tetragonal Fr2PdBr5 in P4/mmm; r²SCAN+rVV10; electron density of states mass 1.2 m_e; effective density of conduction states at 300 K 3.3e+19 per cm³; distance to the next conduction band of its spin 0.19 eV; hole mass 0.10 m_e; hole density of states mass 1.4 m_e; effective density of valence states at 300 K 4e+19 per cm³
CoGa2S4 in I-42m; r2SCAN; electron density of states mass 4.1 m_e; effective density of conduction states at 300 K 2.1e+20 per cm³; distance to the next conduction band of its spin 0.00 eV; hole mass 3.7 m_e; hole density of states mass 5.9 m_e; effective density of valence states at 300 K 3.6e+20 per cm³
hexagonal Ce2At3Br3 in P-6; r²SCAN+rVV10; electron density of states mass 42 m_e; effective density of conduction states at 300 K 6.9e+21 per cm³; distance to the next conduction band of its spin 0.00 eV; hole density of states mass 28 m_e; effective density of valence states at 300 K 3.7e+21 per cm³; distance to the next valence band of its spin 0.00 eV
orthorhombic Rb2AgAlAs2 in Ibam; r²SCAN+rVV10; electron density of states mass 0.16 m_e; effective density of conduction states at 300 K 1.6e+18 per cm³; distance to the next conduction band 0.32 eV; hole mass 0.57 m_e; hole density of states mass 1.0 m_e; effective density of valence states at 300 K 2.5e+19 per cm³
BaO2 in Pnma; r2SCAN; electron density of states mass 3.7 m_e; effective density of conduction states at 300 K 1.8e+20 per cm³; distance to the next conduction band 0.00 eV; hole mass 2.7 m_e; hole density of states mass 9.7 m_e; effective density of valence states at 300 K 7.6e+20 per cm³
monoclinic C4H4BrN2NaO3 in C2/c; r²SCAN+rVV10; electron density of states mass 10 m_e; effective density of conduction states at 300 K 8.1e+20 per cm³; distance to the next conduction band 0.00 eV; hole mass 15 m_e; hole density of states mass 10 m_e; effective density of valence states at 300 K 8.1e+20 per cm³
tetragonal magnesium sulfate in I-4; r2SCAN; electron density of states mass 0.60 m_e; effective density of conduction states at 300 K 1.2e+19 per cm³; distance to the next conduction band 3.05 eV; hole mass 26 m_e; hole density of states mass 28 m_e; effective density of valence states at 300 K 3.7e+21 per cm³
Li2MgTiO4 in I-4m2; r2SCAN; electron density of states mass 2.2 m_e; effective density of conduction states at 300 K 8e+19 per cm³; distance to the next conduction band 1.15 eV; hole mass 1.7 m_e; hole density of states mass 3.6 m_e; effective density of valence states at 300 K 1.7e+20 per cm³
tetragonal Cs4Zr6BBr17 in P-42_1m; r²SCAN+rVV10; electron density of states mass 9.7 m_e; effective density of conduction states at 300 K 7.6e+20 per cm³; distance to the next conduction band 0.00 eV; hole mass 5.3 m_e; hole density of states mass 3.3 m_e; effective density of valence states at 300 K 1.5e+20 per cm³
monoclinic BiAuF8 in P2_1/m; r²SCAN+rVV10; electron density of states mass 4.7 m_e; effective density of conduction states at 300 K 2.6e+20 per cm³; distance to the next conduction band 0.02 eV; hole mass 4.1 m_e; hole density of states mass 8.8 m_e; effective density of valence states at 300 K 6.6e+20 per cm³
trigonal TlCaSbI6 in P312; r²SCAN+rVV10; electron density of states mass 3.3 m_e; effective density of conduction states at 300 K 1.5e+20 per cm³; distance to the next conduction band 0.00 eV; hole mass 1.2 m_e; hole density of states mass 1.3 m_e; effective density of valence states at 300 K 3.8e+19 per cm³
monoclinic Bi4B6O15 in C2/c; r2SCAN; electron density of states mass 1.8 m_e; effective density of conduction states at 300 K 5.8e+19 per cm³; distance to the next conduction band 0.00 eV; hole mass 8.1 m_e; hole density of states mass 9.6 m_e; effective density of valence states at 300 K 7.5e+20 per cm³
triclinic C24H40FeN2O4 in P-1; r²SCAN+rVV10; electron density of states mass 13 m_e; effective density of conduction states at 300 K 1.2e+21 per cm³; distance to the next conduction band 0.36 eV; hole density of states mass 24 m_e; effective density of valence states at 300 K 2.9e+21 per cm³; distance to the next valence band 0.05 eV
triclinic C14H12F2N4S2 in P-1; r²SCAN+rVV10; electron density of states mass 5.0 m_e; effective density of conduction states at 300 K 2.8e+20 per cm³; distance to the next conduction band 0.00 eV; hole mass 21 m_e; hole density of states mass 9.5 m_e; effective density of valence states at 300 K 7.4e+20 per cm³
W2MoTe4Se2 in P3m1; r²SCAN+rVV10; electron density of states mass 1.4 m_e; effective density of conduction states at 300 K 4.4e+19 per cm³; distance to the next conduction band 1.14 eV; hole mass 0.77 m_e; hole density of states mass 1.4 m_e; effective density of valence states at 300 K 4.2e+19 per cm³
cubic CuAmF6 in Fm-3m; r2SCAN; electron density of states mass 3.6 m_e; effective density of conduction states at 300 K 1.7e+20 per cm³; distance to the next conduction band of its spin 0.65 eV; distance to the conduction bottom of the other spin 2.60 eV; hole mass 2.8 m_e; hole density of states mass 4.1 m_e
HfZr2Se6 in P-3m1; r²SCAN+rVV10; electron density of states mass 1.9 m_e; effective density of conduction states at 300 K 6.4e+19 per cm³; distance to the next conduction band 0.07 eV; hole mass 0.54 m_e; hole density of states mass 2.0 m_e; effective density of valence states at 300 K 7e+19 per cm³
orthorhombic AcIBr2 in Cmcm; r²SCAN+rVV10; electron density of states mass 0.59 m_e; effective density of conduction states at 300 K 1.1e+19 per cm³; distance to the next conduction band 0.83 eV; hole mass 1.2 m_e; hole density of states mass 1.5 m_e; effective density of valence states at 300 K 4.4e+19 per cm³
triclinic C28H20N2O4 in P-1; r²SCAN+rVV10; electron density of states mass 8.2 m_e; effective density of conduction states at 300 K 5.9e+20 per cm³; distance to the next conduction band 0.44 eV; hole mass 6.5 m_e; hole density of states mass 8.1 m_e; effective density of valence states at 300 K 5.8e+20 per cm³
monoclinic Rb2NaTiCl6 in C2/m; r²SCAN+U+rVV10; electron density of states mass 7.8 m_e; effective density of conduction states at 300 K 5.5e+20 per cm³; distance to the next conduction band of its spin 0.02 eV; hole density of states mass 17 m_e; effective density of valence states at 300 K 1.8e+21 per cm³; distance to the next valence band of its spin 1.57 eV
triclinic Cs4PdP2S8 in P-1; r²SCAN+rVV10; electron density of states mass 8.0 m_e; effective density of conduction states at 300 K 5.6e+20 per cm³; distance to the next conduction band 0.96 eV; hole mass 5.5 m_e; hole density of states mass 5.6 m_e; effective density of valence states at 300 K 3.3e+20 per cm³
C30H30ClNO6S in P1; r²SCAN+rVV10; electron density of states mass 12 m_e; effective density of conduction states at 300 K 1e+21 per cm³; distance to the next conduction band 0.30 eV; hole density of states mass 18 m_e; effective density of valence states at 300 K 2e+21 per cm³; distance to the next valence band 0.92 eV
Tb3YS6 in R-3; r²SCAN+rVV10; electron density of states mass 4.2 m_e; effective density of conduction states at 300 K 2.1e+20 per cm³; distance to the next conduction band 0.00 eV; hole mass 1.2 m_e; hole density of states mass 1.9 m_e; effective density of valence states at 300 K 6.8e+19 per cm³
fergusonite terbium niobate; r2SCAN; electron density of states mass 3.7 m_e; effective density of conduction states at 300 K 1.8e+20 per cm³; distance to the next conduction band 0.00 eV; hole mass 2.2 m_e; hole density of states mass 2.7 m_e; effective density of valence states at 300 K 1.1e+20 per cm³
triclinic Li6Pu2O7 in P-1; r2SCAN; electron density of states mass 21 m_e; effective density of conduction states at 300 K 2.5e+21 per cm³; distance to the next conduction band of its spin 0.25 eV; hole mass 8.6 m_e; hole density of states mass 9.4 m_e; effective density of valence states at 300 K 7.2e+20 per cm³
rhombohedral Tl4Ce3YS8 in R-3m; r²SCAN+rVV10; electron density of states mass 7.2 m_e; effective density of conduction states at 300 K 4.9e+20 per cm³; distance to the next conduction band of its spin 0.00 eV; distance to the conduction bottom of the other spin 0.26 eV; hole density of states mass 20 m_e; effective density of valence states at 300 K 2.2e+21 per cm³
monoclinic C11H18O3 in P2_1; r²SCAN+rVV10; electron density of states mass 4.5 m_e; effective density of conduction states at 300 K 2.4e+20 per cm³; distance to the next conduction band 0.20 eV; hole mass 18 m_e; hole density of states mass 13 m_e; effective density of valence states at 300 K 1.2e+21 per cm³
monoclinic zinc tellurite in P2_1/c; r2SCAN; electron density of states mass 0.72 m_e; effective density of conduction states at 300 K 1.5e+19 per cm³; distance to the next conduction band 0.47 eV; hole mass 2.1 m_e; hole density of states mass 3.8 m_e; effective density of valence states at 300 K 1.9e+20 per cm³
perovskite rubidium manganese fluoride; r²SCAN+U; electron density of states mass 0.48 m_e; effective density of conduction states at 300 K 8.4e+18 per cm³; distance to the next conduction band of its spin 1.29 eV; hole mass 12 m_e; hole density of states mass 36 m_e; effective density of valence states at 300 K 5.4e+21 per cm³
Fr2NaScCl6 in Fm-3m; r²SCAN+rVV10; electron density of states mass 12 m_e; effective density of conduction states at 300 K 1.1e+21 per cm³; distance to the next conduction band 0.00 eV; hole mass 2.5 m_e; hole density of states mass 9.5 m_e; effective density of valence states at 300 K 7.3e+20 per cm³
monoclinic AgTiWO6 in C2/c; r2SCAN; electron density of states mass 4.1 m_e; effective density of conduction states at 300 K 2.1e+20 per cm³; distance to the next conduction band of its spin 0.00 eV; hole mass 1.5 m_e; hole density of states mass 2.5 m_e; effective density of valence states at 300 K 1e+20 per cm³
monoclinic Rb3NdAc2S6 in C2/m; r²SCAN+rVV10; electron density of states mass 1.2 m_e; effective density of conduction states at 300 K 3.5e+19 per cm³; distance to the next conduction band 0.35 eV; hole mass 1.8 m_e; hole density of states mass 3.2 m_e; effective density of valence states at 300 K 1.4e+20 per cm³